pre-reaction complex of the gas-phase reaction WCl5 + Si(NH2)4 → W(NH2)Cl4 + SiCl(NH2)3, doublet; second reactant: a molecular model of an amino group; surface modeled: silicon nitride by r2SCAN-D4//ωB97X-D3(BJ) (remark: not checked against measurements; strong spin-orbit coupling is left out) → enthalpy change from the free reactants at 298 K -120.3 kJ mol⁻¹